DFT results

Calculations on a Zr substitutional in hcp metallic silver (space group P6_3/mmc) (substitution level 1/36) with r²SCAN yield a density of states within about 0.4 eV of the Fermi energy of 0.328 states/eV per atom.